Computed values

GeBi3InTe7 [P3m1], at 1 GPa by rVV10 → length of lattice vector a 4.402 angstrom, unit-cell parameter c 23.72 angstrom, volumetric mass density 7.122 g/cm^3, ⟨dNN⟩ 3.071 angstrom, distance from germanium to the closest atom in its first coordination shell 3.029 angstrom, longest Ge bond length in the first coordination shell 3.047 angstrom
ordered ZnSe0.25Te0.75 [#6] by DFT-PBEsol → length of lattice vector a 6.913 angstrom, lattice parameter b 4.207 angstrom, unit-cell parameter c 7.279 angstrom, volumetric mass density 5.673 g/cm^3, ⟨dNN⟩ 2.535 angstrom, β (conventional cell) 90.03 °
TaReSe4 [#187] by PBE+D3(BJ) → length of lattice vector a 3.389 angstrom, unit-cell parameter c 12.27 angstrom, volumetric mass density 9.289 g/cm^3, ⟨dNN⟩ 2.553 angstrom, distance from selenium to the closest atom in its first coordination shell 2.520 angstrom, longest Se bond length in the first coordination shell 2.586 angstrom
NaMo2O4 [#141] by DFT-PBEsol → length of lattice vector a 6.648 angstrom, unit-cell parameter c 7.287 angstrom, volumetric mass density 5.752 g/cm^3, ⟨dNN⟩ 2.085 angstrom
PdP2 (palladium diphosphide) [#15] by DFT-PBEsol → length of lattice vector a 6.780 angstrom, lattice parameter b 5.850 angstrom, unit-cell parameter c 5.860 angstrom, volumetric mass density 5.676 g/cm^3, ⟨dNN⟩ 2.251 angstrom, β (conventional cell) 122.0 ° [observed: density 5.631 g/cm³ (monoclinic, single crystal, X-ray density, single-crystal X-ray diffraction)]
Sr2HfGeO6 [Fm-3m] by DFT-r2SCAN → length of lattice vector a 7.898 angstrom, volumetric mass density 7.042 g/cm^3, ⟨dNN⟩ 2.090 angstrom
ordered Hf0.25Zr0.75Se2 [#215] by DFT-PBEsol → length of lattice vector a 6.525 angstrom, volumetric mass density 6.480 g/cm^3, ⟨dNN⟩ 2.657 angstrom, distance from hafnium to the closest atom in its first coordination shell 2.574 angstrom, longest Hf bond length in the first coordination shell 2.574 angstrom
TaNbO5 [#6], -1% [001] uniaxial strain by DFT-PBEsol → length of lattice vector a 3.848 angstrom, lattice parameter b 3.854 angstrom, unit-cell parameter c 6.705 angstrom, volumetric mass density 6.110 g/cm^3, ⟨dNN⟩ 1.920 angstrom, distance from oxygen to the closest atom in its first coordination shell 1.867 angstrom